Simulation summary

formula & case & method & density of states within about 0.4 eV of the Fermi level [states/eV per atom] & spin polarisation near the Fermi level [%] & net spin moment of the cell [μB] & largest spin moment on one atom [μB] \\
\hline
S4Te2VZr2 & Bi_Te (next to 2 V and 1 Zr) in a sheet, 1 in 6 & DFT-PBEsol & 0.484 & 33.56 & 2.961 & 1.061 \\